DFT results

At the r²SCAN level, the P(S) defect (6-fold site) in monoclinic BiS4ScTl2 (space group P2/m) (1 in 16) shows a substitutional energy of 2.19 eV.
At the HSE level, tetragonal Mo2Ti3Zn(101) (space group P4/mmm) (9.0 Å film) shows a calculated VBM–CBM gap of 0.00 eV.
At the GGA-PBEsol level, BaSr3Ca2Tc2O12 (space group P-4) shows a volume per atom of 13.6 Å3/atom.
At the r²SCAN level, the (100) surface of Cd2SnGeAs4 (space group I-42m) (11.8 Å film) shows an EA of 4.67 eV.